compound; system; theory; remark; result
hydrogen abstraction from CH3OH* by hfac* yielding CH3O* and Hhfac* on the (111) face of iridium; Hhfac: hexafluoroacetylacetone (enol), hfac: hexafluoroacetylacetonate; harmonic transition-state theory on optB88-vdW//rev-vdW-DF2; "the same calculation in rev-vdW-DF2 missed its lab check on barriers; a lower minimum lies just before the saddle"; "log10 of the forward rate constant in s⁻¹ (200 °C, per site at unit coverages) 10.7; log10 of the forward rate constant in s⁻¹ (300 °C, per site at unit coverages) 11.1; log10 of the forward rate constant in s⁻¹ (400 °C, per site at unit coverages) 11.3"
amorphous InGaZnO4; "In atom (with a share of the trapped electrons; neighbours O at 2.08, 2.10 and 2.11 Å; nearest metal In at 2.95 Å; 6.15 Å from the defect) at an O vacancy holding one H (charge -1; as H on metal; the missing O was bonded to 3 In; nearest metals In at 1.9 Å, In at 2.0 Å, In at 2.2 Å, Zn at 3.0 Å and In at 3.1 Å)"; DFT-r2SCAN; "a learned potential made the glass; it may ionize in a larger cell; metals trap two of the electrons, and in HSE06 such forms are almost never as stable as charge +1"; gain of s electrons in the atom's sphere (relative to the same atom without the defect) 0.18
amorphous indium gallium zinc oxide with an atomic ratio of In:Ga:Zn = 2:1:2; "Ga atom (bonded to 5 O; 3.25 Å from the defect) at an O vacancy holding one H (charge +1; as H on metal; the missing O was bonded to 1 In and 2 Ga; nearest metals Ga at 2.1 Å, Ga at 2.4 Å, In at 2.7 Å, Zn at 3.2 Å and Zn at 3.2 Å)"; DFT-r2SCAN; "not checked against measurements; a learned potential made the glass; without the cell's charged background, about 0.2 eV higher per unit of positive charge; with the core hole its sign may differ"; "initial-state Ga 1s binding-energy shift (relative to its element's mean in the defect-free film) 0.10 eV; initial-state Ga 1s binding-energy shift (relative to the same atom without the defect) 0.03 eV"
the gas-phase dissociative electron attachment e⁻ + BCl2(OtBu) → BCl2 + OtBu⁻; -; PBE0-D3(BJ)//ωB97X-D3(BJ); not checked against measurements; thermochemical threshold energy at 0 K 3.94 eV
near-interfacial O-DB (backed by 2 Hf, H added) in the amorphous HfO2/1L-WSe2 stack; depth in a-HfO2 = 1.4 Å, relative to interface 2; r²SCAN+rVV10; "one site in one model; a lower structure may be missing; not checked against measurements"; passivation reaction energy (negative if exothermic) exchanging atoms with H2 molecules (Fermi level at mid-gap of monolayer WSe2) -0.50 eV
anatase modification of TiO2; (101)-oriented film under -2% biaxial strain, space group C2/m, axes of the ideal anatase cell, single domain, 0 K, constant strain; DFT (LDA); the same calculation in r2SCAN+rVV10 missed its lab check; "mean static permittivity 41.3; static permittivity normal to the film 58.6; static permittivity along a 58.8; static permittivity along b 39.5; static permittivity along c 25.6"
tetragonal (P42/nmc) ZrO2 with Al on 6.25% of the cation sites and compensating vacancies on 1.56% of the O sites; clamped to the polar phase's (111) plane at +2% biaxial strain, in its own lowest orientation, one quasi-random Zr30Al2O63 cell; r²SCAN+rVV10; the tetragonal cell is distorted, and is tetragonal only on average; "volume per cation site 33.94 Å³; mean in-plane stress (positive if tensile) 2.6 GPa"
monoclinic (P21/c) ZrO2 with Nb on 12.5% of cation sites and N on 6.25% of anion sites; σ = 0, single SQS configuration, Zr28Nb4O60N4; DFT-PBEsol; not checked against measurements; mean optical permittivity 5.80
the gas-phase dissociative ionization e⁻ + AlF2Cl → AlF2⁺ + Cl + 2 e⁻; -; B2GP-PLYP-D3(BJ)//ωB97X-D3(BJ); not checked against measurements; thermochemical threshold energy at 0 K 13.58 eV
β-Si3N4(0001) with 6.0 NH2/nm² and 6.0 NH/nm²; band of the rock of NH2 bonded to Si (one mode per cell) at the reacting site after the step N-HfCl3* + NH3 → N-HfCl2(NH2)* + HCl (earlier: HfCl4 binds at N-H and loses Cl as HCl), 1.5 nm² supercell; rev-vdW-DF2; "not checked against measurements; the product may have lower forms; less sure, as it couples to atoms that were held"; infrared intensity (per cell, field normal to the surface) 13 km/mol
pristine RuAl (110) facet; "N atom (in C5H16NSi2; bonded to H and 2 Si, and to Ru of the surface) of reacted SiMe3(NHSiMe3) (split into C5H16NSi2 (on Ru) and CH3 (on Ru)), adsorbate coverage of 1.00 per nm²"; PBEsol ΔSCF on r²SCAN+rVV10 geometries; "its lab check passed, but had no case like this; other products may be lower"; core-level N 1s binding energy (from the Fermi level, calibrated to one measured line) 398.10 eV
fcc aluminum (111) junction containing 8 carbon atoms per square nanometre at the interface; stacking from bottom to top, close-packed rows parallel, leads aligned; DFT-r2SCAN; an idealized interface; shortest C-Al distance 1.99 Å